1. PtNiW in Imm2, No. 44: r2SCAN cell volume per atom 13.7 A^3/atom
2. PdCaLiGe in Pnma, No. 62: r2SCAN vF (rms) 4.66 10⁵ m/s, plasma frequency anisotropy ωp,max/ωp,min 3.53
3. MoNa3N3 in Cc, No. 9: r2SCAN, of the electrons alone, at long wavelengths real part of the refractive index 2.144, optical anisotropy Δn 0.301
4. AuNa2 in I4/mcm, No. 140: r2SCAN enthalpy of formation -0.28 eV atom⁻¹
5. CsSbSe2 in Cm, No. 8: r2SCAN with spin-orbit coupling r²SCAN single-axis weight of the spin polarisation at the bottom of the conduction band 86 %, CBM spin splitting (r2SCAN) 8 meV, r2SCAN share of the spin texture along one axis near the VBM 98 %, r2SCAN spin splitting at the valence band maximum 5 meV, Rashba parameter at the conduction band minimum (r2SCAN) 0.39 eV Å
6. CaC6 in R-3m: r2SCAN enthalpy of formation -0.07 eV atom⁻¹
7. BeKAs in P63/mmc, No. 194: HSE06 calculated Eg 1.71 eV
8. NaGeBr3 in R-3, No. 148: PBEsol, harmonic lowest zone-centre optic phonon wavenumber calculated with PBEsol (negative when imaginary) 40 cm-1, PBEsol maximum zone-center phonon frequency without the nonanalytic term 191 cm-1, lowest phonon frequency at cell-doubling q-points (PBEsol, negative if imaginary) 18 cm-1, largest imaginary phonon frequency from PBEsol (shown as negative, 0 if none) 0 cm-1, highest phonon frequency calculated with PBEsol 208 cm-1, ⟨ωph⟩ from PBEsol 97 cm-1
9. ScNi2YO6 in R3, No. 146: r2SCAN+U crystallographic density Dx 5.47 g cm⁻³, E_compound − E_competing phases 75 meV per atom
10. TaRb3O4 in Pnma, No. 62: r2SCAN+rVV10 magnetization M 0.00 μB/atom
11. AuSr2Sb in Fm-3m, No. 225: HSE06 enthalpy of formation -0.98 eV atom⁻¹
12. Rb2P2S6 in Immm, No. 71: r2SCAN+rVV10 cell volume per atom 26.7 A^3/atom
13. KAgO in Cmme: HSE06 calculated Eg 2.68 eV
14. B1 LiH: r2SCAN+D4 magnetization M 0.00 μB/atom
15. SrGaSnH in P3m1: an independent-particle absorption spectrum (r2SCAN, shifted to G0W0's gap) spread of the absorption onset energy E_onset between polarisations 0.58 eV, maximum theoretical power conversion efficiency (PCE) of a solar absorber layer 500 nm thick 22.9 %, abs. coeff. (1064 nm) 0.00 per μm, birefringence value (Δn) at λ = 1064 nm 0.884, index of refraction at 1064 nm 3.86, calculated absorption onset offset E_onset − Eg 0.31 eV
16. CaMg5Pd2 in Amm2, wavelength: 532, thickness: 10: PBEsol, from the optical spectrum conduction-electron plasma energy 5.50 eV